First-principles data

Σ3 (110) twist grain boundary in diamond-cubic Si by r²SCAN -> d_min(Si-Si) 2.28 angstrom
CoSi2 (Fm-3m), fluorite-type structure, in tension along [100], other stresses relaxed by r²SCAN (remark: run without spin, though a magnetic state lies lower at the highest stress; past the first instability in r2SCAN) -> smallest silicon–silicon separation at maximum stress between atoms that were neighbours at zero strain 2.39 angstrom, length of the longest original Si–Si bond at the stress maximum 4.18 angstrom, shortest Co–Si bond length at peak stress among bonds present in the unstrained crystal 2.69 angstrom, maximum Co–Si bond length at peak stress (bonds as defined in the unstrained crystal) 2.69 angstrom